PBEsol on r2SCAN geometries predicts that O on N's site (in the electrode's outer plane; nearest its centre are O at 0.0 Å, Ti at 2.1 Å and Ti at 2.2 Å) in a stack of amorphous SiO₂ capacitor with TiN(001) electrodes and 1.7 excess O atoms per nm² (remark: atoms' shifts narrowly missed their lab check; one small model of the interface) has a defect-induced initial-state N 1s binding-energy shift averaged over 3 atoms 3.0 Å from the defect center of 0.03 eV, an initial-state O 1s BE with the defect minus that without it, for one atom 3.0 Å from the defect center of -0.01 eV, an initial-state O 1s BE with the defect minus that without it, for one atom 3.2 Å from the defect center of 0.06 eV and an initial-state Ti 2p BE with the defect minus that without it, for one atom 3.6 Å from the defect center of 0.02 eV.
PBEsol on r2SCAN geometries predicts that F on O's site (1.9 Å into the amorphous ZrO2 from the electrode's outer plane; nearest its centre are F at 0.0 Å, Ti at 2.1 Å and Zr at 2.2 Å) in a stack of amorphous ZrO₂ capacitor with TiN(001) electrodes and 5.2 excess O atoms per nm² (remark: atoms' shifts narrowly missed their lab check; one small model of the interface) has a defect-induced initial-state N 1s binding-energy shift averaged over 2 atoms 2.9 Å from the defect center of 0.07 eV, an initial-state O 1s BE with the defect minus that without it, for one atom 2.9 Å from the defect center of 0.06 eV, an initial-state O 1s BE with the defect minus that without it, for one atom 3.0 Å from the defect center of 0.04 eV, a defect-induced initial-state N 1s binding-energy shift averaged over 2 atoms 3.0 Å from the defect center of 0.07 eV, an initial-state O 1s BE with the defect minus that without it, for one atom 3.2 Å from the defect center of 0.04 eV and an initial-state Ti 2p BE with the defect minus that without it, for one atom 3.4 Å from the defect center of 0.06 eV.
PBEsol on HSE06 geometries gives a Ga dangling bond (backed by three N) with Ge in place of the Ga (charge +2; 1.3 Å into the GaN from the interface at the Ga face (0001) of GaN; nearest its centre are Ge at 0.0 Å, N at 1.8 Å and N at 1.8 Å) in a stack of Al₂SiO₅/GaN(0001) stack (remark: atoms' shifts narrowly missed their lab check; one small model of the interface) an initial-state N 1s BE shift due to the defect for the atom with the 3rd highest of 3 distinct values 1.8 Å from its center of 1.73 eV, a defect-induced N 1s BE shift without final-state effects (one atom 1.8 Å from the defect center, 2nd highest signed value of the 3 site types there) of 1.90 eV, a defect-induced chemical shift of the nitrogen 1s binding energy (initial state, one atom, highest value among 3 environments at 1.8 Å from the defect centre) of 2.04 eV, an initial-state N 1s BE with the defect minus that without it, for one atom 2.8 Å from the defect center of 1.13 eV, an initial-state Ga 2p BE shift due to the defect for the atom with the 3rd highest of 3 distinct values 3.0 Å from its center of 1.10 eV and a defect-induced Ga 2p BE shift without final-state effects (one atom 3.0 Å from the defect center, 2nd highest signed value of the 3 site types there) of 1.17 eV.
PBEsol on r2SCAN geometries predicts that N on O's site (1.5 Å into the monoclinic HfO2(010) from the electrode's outer plane; nearest its centre are N at 0.0 Å, Ti at 1.8 Å and Ti at 2.0 Å) in a stack of monoclinic HfO2(010) between TiN(001) electrodes with 7.5 more O per nm² (remark: atoms' shifts narrowly missed their lab check; one small model of the interface; includes a wider rearrangement of the stack) has an initial-state N 1s BE with the defect minus that without it, for one atom 2.8 Å from the defect center of -0.15 eV, an initial-state O 1s BE with the defect minus that without it, for one atom 2.8 Å from the defect center of 0.02 eV, an initial-state O 1s BE with the defect minus that without it, for one atom 2.9 Å from the defect center of -0.48 eV, an initial-state N 1s BE with the defect minus that without it, for one atom 2.9 Å from the defect center of 0.09 eV, an initial-state Ti 2p BE with the defect minus that without it, for one atom 2.9 Å from the defect center of 0.02 eV and a defect-induced O 1s XPS binding energy shift in the initial-state approximation for the one atom of the lower-valued of 2 types located 3.0 Å from the center of the defect of 0.04 eV.
PBEsol on HSE06 geometries predicts that an O vacancy (charge +2; 0.7 Å into the amorphous SiO2 from the interface at the Ga face (0001) of GaN; nearest its centre are N at 2.3 Å, Ga at 2.3 Å and Si at 2.4 Å) in a stack of SiO₂/GaN (polar faces) (remark: atoms' shifts narrowly missed their lab check; one small model of the interface) has an initial-state N 1s BE with the defect minus that without it, for one atom 2.3 Å from the defect center of 1.92 eV, an initial-state Ga 2p BE with the defect minus that without it, for one atom 2.3 Å from the defect center of 1.51 eV, an initial-state Si 2p BE with the defect minus that without it, for one atom 2.4 Å from the defect center of 2.34 eV, an initial-state Ga 2p BE with the defect minus that without it, for one atom 2.5 Å from the defect center of 1.28 eV, an initial-state O 1s BE with the defect minus that without it, for one atom 2.6 Å from the defect center of 2.11 eV and an initial-state O 1s BE with the defect minus that without it, for one atom 2.8 Å from the defect center of 2.15 eV.
PBEsol on HSE06 geometries predicts that an N vacancy (charge 0; spin moment 1 μB; 4.0 Å into the Al0.25Ga0.75N from the interface at the Ga face (0001) of Al0.25Ga0.75N; nearest its centre are Ga at 1.9 Å, Al at 1.9 Å and Ga at 2.0 Å) in a stack of Al₂O₃/Al₀.₂₅Ga₀.₇₅N(0001) stack (remark: atoms' shifts narrowly missed their lab check; one small model of the interface; the glass has partly ordered) has a defect-induced N 1s XPS binding energy shift in the initial-state approximation for the one atom of the lower-valued of 2 types located 3.3 Å from the center of the defect of -0.14 eV and a defect-induced N 1s core-level binding energy shift (initial-state approximation, single atom at 3.3 Å from the defect centre, higher-valued of 2 groups there) of -0.05 eV.
PBEsol on HSE06 geometries predicts that an N vacancy (charge +3; 1.5 Å into the GaN from the interface at the Ga face (0001) of GaN; nearest its centre are O at 0.2 Å, Ga at 1.8 Å and Ga at 2.0 Å) in a stack of Al₂O₃/GaN(0001) stack (remark: atoms' shifts narrowly missed their lab check; one small model of the interface; the glass has partly ordered; includes a wider rearrangement of the stack; atoms move off their sites) has an initial-state N 1s BE with the defect minus that without it, for one atom 2.9 Å from the defect center of 1.15 eV, a defect-induced initial-state N 1s binding-energy shift averaged over 2 atoms 3.1 Å from the defect center of 0.79 eV, an initial-state O 1s BE with the defect minus that without it, for one atom 3.2 Å from the defect center of 1.01 eV, an initial-state N 1s binding-energy shift caused by the defect (one atom 3.2 Å from the defect's centre, the 4th highest in value of 4 sorts there) of 0.69 eV, an initial-state N 1s BE shift due to the defect for the atom with the 3rd highest of 4 distinct values 3.2 Å from its center of 0.80 eV and an initial-state N 1s CLS due to the defect, average of 2 atoms at r = 3.2 Å from the defect center, the 2nd highest of 4 sets at that distance of 0.93 eV.
PBEsol on HSE06 geometries predicts that interstitial H (charge +1; 3.3 Å into the amorphous Si3N4 from the interface; nearest its centre are H at 0.0 Å, N at 1.0 Å and H at 1.6 Å) in a stack of Si3N4 on Si(111) (remark: atoms' shifts narrowly missed their lab check; one small model of the interface) has an initial-state N 1s BE with the defect minus that without it, for one atom 1.0 Å from the defect center of 2.73 eV, an initial-state N 1s BE with the defect minus that without it, for one atom 2.2 Å from the defect center of 0.64 eV, an initial-state Si 2p BE with the defect minus that without it, for one atom 2.3 Å from the defect center of 1.04 eV, an initial-state Si 2p BE with the defect minus that without it, for one atom 2.4 Å from the defect center of 1.04 eV, an initial-state Si 2p BE with the defect minus that without it, for one atom 2.6 Å from the defect center of 0.40 eV and an initial-state N 1s BE with the defect minus that without it, for one atom 2.7 Å from the defect center of 0.48 eV.